Simulation summary

CuSc2Te2F4 [No. 107]
functional: r2SCAN+rVV10
volume: 20.6 Å³ per atom

α-sodium metaaluminate
functional: r2SCAN+U
volume: 9.4 Å³ per atom

TiMn2SiC2 [P63/mmc]
functional: r²SCAN
volume: 10.5 Å³ per atom

LaSc2Ge3 [No. 63]
functional: r²SCAN
volume: 21.9 Å³ per atom

W3As4Se12 [P31m]
functional: optB86b-vdW
volume: 24.1 Å³ per atom

CoRuO2(BO3) [No. 14]
functional: r2SCAN+U
volume: 9.4 Å³ per atom

BaCu3SbO5 [No. 10]
functional: r²SCAN
volume: 14.9 Å³ per atom

ScBe4C2N [No. 166]
functional: r²SCAN
volume: 8.2 Å³ per atom

Ti2RhCu2Ge2Si2 [No. 62]
functional: r²SCAN
volume: 14.4 Å³ per atom

Cu15Fe3Sc15GaAlTiO38N [No. 143]
functional: r2SCAN+U
volume: 12.2 Å³ per atom

GeTeSe [No. 11]
functional: vdW-DF3-opt2
volume: 26.8 Å³ per atom

ScMo3O6 [No. 206]
functional: r2SCAN+U
volume: 12.3 Å³ per atom

NaCdP [No. 129]
functional: r²SCAN
volume: 22.1 Å³ per atom

Mn2Zn3Sb4 [No. 156]
functional: r2SCAN+rVV10
volume: 21.8 Å³ per atom

Hf2CO4 [No. 12], no spin
functional: r2SCAN+rVV10
volume: 11.7 Å³ per atom

Al(OH)F2 [No. 141]
functional: HSE06
volume: 11.8 Å³ per atom